C-type Y2O3, substitutional ruthenium impurity at the yttrium site (Ru(Y)), Wyckoff 8a site, 6-fold coordinated by O, mean neighbour distance 2.28 Å by HSE06 (remark: a further charge may be stable) → upper limit of the stable charge-state range 2 e